Simulation summary

formula & space group & case & functional & result & measured \\
\hline
CaGeLaSn & C2 & - & hybrid DFT (HSE06) & density of states within about 0.4 eV of the Fermi level 0.483 states/eV per atom & - \\
MgPdPt₆ & Fm3̄m & aluminum incorporated on the magnesium sublattice, on 1 of 4 sublattice sites & DFT (r2SCAN) & density of states within about 0.4 eV of the Fermi level 0.938 states/eV per atom & - \\
Mo₃V₁₃ & Amm2 & neutral missing vanadium atom (site 3 of 7), 32-atom supercell & hybrid DFT (HSE06) & density of states within about 0.4 eV of the Fermi level 0.989 states/eV per atom & - \\
D022 Pt₃V & - & - & r2SCAN+rVV10 & density of states within about 0.4 eV of the Fermi level 0.835 states/eV per atom; spin polarisation near the Fermi level 35.30 %; largest spin moment on one atom 1.255 μB & Pt3V (phase not stated): ordered moment 1 μB (for V, 1.7 K, atomically ordered) \\